According to DFT (PBEsol), Cd5STe4 (Imm2) has a formation energy from the elements of -0.42 eV/atom.

According to r2SCAN meta-GGA, Y₂AuO₂ (#139) has a cell length a of 3.866 Å, a c lattice constant of 11.90 Å, a calculated density of 7.599 g/cc and a nearest-neighbor distance averaged over all atoms of 2.442 Å.

At the r2SCAN meta-GGA level, InMnVBr₆ (#149) shows a magnetization M of 0.78 μB per atom.

According to DFT (PBEsol), Pt₂CuIn (#139) has a bulk modulus B of 198 GPa.

At the optB88-vdW level, Y₃RuAl₃Sn₂ (#189) shows a density of states within about 0.2 eV of the Fermi energy of 0.385 states/eV per atom.

According to TM, In₃BN₂P₂ (#115) has a density of states within about 0.2 eV of the Fermi energy of 0.119 states/eV per atom.

According to r2SCAN meta-GGA, ordered LaZn₂Al₀.₅Ga₁.₅ (#21) has a V/N of 19.5 Å^3/atom.

According to rVV10, CuZnAs (Cmcm) has a calculated E_gap of 0.00 eV.